Computed values

compound & space group & system & functional & remark & result \\
\hline
Ga4 Sr3 & No. 71 & (010) face, 7.1 Å thick film & PBEsol & - & surface energy 0.81 J/m^2 \\
O6 Os1 Ra2 Y1 & No. 139 & neutral yttrium antisite on the radium site, periodic cell with 40 atoms & r2SCAN & not the ground state & mean outward NN displacement Δr around the defect -0.150 angstrom; maximum host-atom displacement 0.152 angstrom \\
Al2 Ba1 Mg1 & No. 12 & - & PBEsol & - & theoretical energy band gap 0.00 eV \\
NbVO5 & Pnma & Mg substituting for V, 1 in 4 & BEEF-vdW & - & total spin moment m$_{s}$ of the cell 3.003 μ_B; highest spin moment of any atom 0.804 μ_B \\
HfRh2Ga & I4/mmm & Pt substituting for Rh, 1 in 16 & PBEsol & - & substitution energy 0.00 eV \\
Ba2 Ni1 Rh1 & No. 160 & - & PBEsol & - & DOS within ~0.2 eV of E$_{F}$ 0.610 states/eV per atom; average band velocity magnitude at E$_{F}$ 2.591 10⁵ m/s; spin polarisation near the Fermi level 7.40 %; highest spin moment of any atom 0.052 μ_B \\
Au2 Ni1 Pd1 Sn4 & No. 10 & - & AM05 & - & DOS within ~0.4 eV of E$_{F}$ 0.422 states/eV per atom \\
As1 Cs1 Zn1 & No. 187 & (11$\bar{2}$0) face, 10.6 Å thick film & PBEsol & - & ionization potential 3.42 eV \\
Al2 Ti3 W3 & No. 155 & (10$\bar{1}$0) face, 6.1 Å thick film & optB88-vdW & - & DOS within ~0.2 eV of E$_{F}$ 0.951 states/eV per atom \\
B1 Ga1 In2 Sb4 & No. 25 & - & r2SCAN-L & - & DOS within ~0.4 eV of E$_{F}$ 0.071 states/eV per atom \\
Nb3 Si2 & No. 127 & strontium incorporated on the niobium sublattice (6-fold site), site fraction 1/18 & GAM & doubtful: it includes the strain energy of another functional's geometry & substitution energy 5.28 eV \\
Nb2 Pt3 & No. 71 & - & r2SCAN & - & mean atomic volume 16.1 Å³ per atom \\